{"compound": "V_O–H pair near the orthorhombic HfO2(100)/amorphous SiO2 heterointerface", "system": "orthorhombic HfO2 side, distance to interface 1 = 0.7 Å", "method": "HISS", "remark": "one site in one model; a metastable level in HSE06; the passivant doesn't stay bonded at the defect; the defect moves or rebonds away from this site; its depth differs with its charge; the same calculation in HSE06 missed its lab check", "transition level above valence band of orthorhombic HfO2 (+3/+2) [eV]": 6.41}
{"compound": "amorphous InGaZnO_x (In/Ga/Zn molar ratio 3/1/1)", "system": "O atom (bonded to 3 In, 1 Ga and 1 Zn; 3.43 Å from the defect) at an O vacancy holding one H (charge -1; as H on metal; the missing O was bonded to 4 In; nearest metals In at 2.1 Å, In at 2.1 Å, In at 2.5 Å, In at 2.6 Å and In at 2.8 Å)", "method": "r2SCAN", "remark": "such values missed their lab check; a learned potential made the glass; it may ionize in a larger cell; metals trap two of the electrons, and in HSE06 such forms are almost never as stable as charge +1", "quadrupole coupling C_Q of ¹⁷O [MHz]": 1.59, "field-gradient asymmetry η": 0.42}
{"compound": "non-polar orthorhombic (Pbcn) HfO2 with Al on 6.25% of the cation sites and V on 6.25% of the cation sites", "system": "stress-free, one quasi-random Hf28Al2V2O64 cell", "method": "r2SCAN", "remark": "not checked against measurements", "shortest edge of the pseudocubic cell [Å]": 4.855, "middle edge of the pseudocubic cell [Å]": 5.158, "longest edge of the pseudocubic cell [Å]": 5.685}
{"compound": "amorphous InGaZnO_x (In/Ga/Zn molar ratio 3/2/1)", "system": "O atom (bonded to 1 In and 2 Ga; 3.78 Å from the defect) at an O vacancy (charge 0; the missing O was bonded to 1 In, 1 Ga and 1 Zn; nearest metals Zn at 1.6 Å, Ga at 1.6 Å, In at 2.2 Å, Ga at 3.2 Å and Ga at 3.7 Å)", "method": "HSE06 on r2SCAN geometries", "remark": "such values missed their lab check; a learned potential made the glass", "quadrupole coupling C_Q of ¹⁷O [MHz]": 5.54}